Simulation summary

Ca3InN3 [Cmcm] was studied in SevenNet-l3i5 (machine-learned potential), where its softest optical mode frequency at q = 0 (negative if unstable) equals 89.92 cm^-1.
Within PET-MAD-S 1.6 (machine-learned potential), Ga2Al3PAs4 [R3m] is found to have a softest optical mode frequency at q = 0 (negative if unstable) of 49.54 cm^-1.
Within GGA-PBEsol, GaAl2As3 [Cmc21] is found to have a softest optical mode frequency at q = 0 (negative if unstable) of 61.12 cm^-1.
Within GGA-PBEsol, Mg2AgAlSe4 [I-42m] is found to have a softest optical mode frequency at q = 0 (negative if unstable) of 42.73 cm^-1, a one-third of the trace of the high-frequency dielectric tensor of 5.820 and a directionally averaged long-wavelength refractive index of 2.413.